First-principles data

[DFT (PBEsol)] MnAu7 (I4/mmm), neutral Mn vacancy, 32-atom cell, Au-rich: defect formation energy = 0.44 eV